First-principles data

| formula | symmetry | system | theory | result |
|---|---|---|---|---|
| ScCrB4 | Cmmm, orthorhombic | - | r²SCAN | cell volume per atom 9.0 A^3/atom |
| Li2OsO3 | C2/m | - | r²SCAN | cell volume per atom 8.6 A^3/atom |
| Hf3Se2S4 | P-3m1, trigonal | - | r2SCAN+rVV10 | cell volume per atom 23.3 A^3/atom |
| FeMoO3 | Pnma, orthorhombic | element: Mo | PBEsol+U+V | average linear-response Hubbard U 4.67 eV; mean extended Hubbard parameter V for metal–ligand pairs (linear response) 1.12 eV; d-orbital contribution to the valence band maximum from PBEsol+U+V 56 % |